DFT-PBEsol predicts that a sheet of W2S2SeTe (remark: doubtful) has an IP of 5.5 eV. DFT-r2SCAN gives a 2D form of ScAlCl$_6$ (scandium aluminum chloride) an IP of 8.4 eV. WC predicts that a 2D form of CdSnSeTe (+1% biaxial strain in its plane) (remark: doubtful) has an IP of 5.0 eV. revTPSS predicts that a two-dimensional structure of Sb4SSeTe4 (+2% uniaxial strain along a shortest lattice vector, other dimensions held) (remark: doubtful) has an IP of 5.1 eV. DFT-r2SCAN gives a 2D form of ordered PbS$_{0.5}$Se$_{0.5}$ (+1.6% biaxial strain in its plane) (remark: doubtful) an IP of 4.7 eV. DFT-r2SCAN gives a 2D form of BiSb$_3$SeTe$_5$ (+1% uniaxial strain in its plane, at right angles to a shortest lattice vector) (remark: doubtful) an IP of 5.2 eV. DFT-r2SCAN predicts that a sheet of BiOI (+0.75% biaxial strain in its plane) has an IP of 6.7 eV. r²SCAN+D4 predicts that a 2D form of CuCl$_2$ (cupric chloride) (-2.4% uniaxial strain in its plane, at right angles to a shortest lattice vector) has an IP of 7.1 eV. TASK gives a 2D form of InSiTe$_3$ (-1.5% biaxial strain in its plane) an IP of 5.4 eV. DFT-PBEsol gives a 2D form of ordered GeSe$_{0.75}$Te$_{0.25}$ an IP of 4.2 eV. DFT (LDA) predicts that a 2D form of ordered SnSe$_{0.5}$Te$_{0.5}$ has an IP of 4.2 eV. DFT-r2SCAN predicts that a sheet of SnS2 has an IP of 7.1 eV. DFT-r2SCAN predicts that a 2D form of ordered CdS$_{0.5}$Se$_{0.5}$ (remark: doubtful) has an IP of 5.0 eV. DFT (LDA) gives a 2D form of Hg$_6$TeS$_3$Se$_2$ (+1.6% biaxial strain in its plane) (remark: doubtful) an IP of 5.7 eV. DFT-r2SCAN gives a 2D form of ordered Sb$_2$S$_{1.5}$Se$_{1.5}$ (remark: doubtful) an IP of 5.6 eV. DFT (LDA) gives a sheet of HfSn2S6 an IP of 6.8 eV.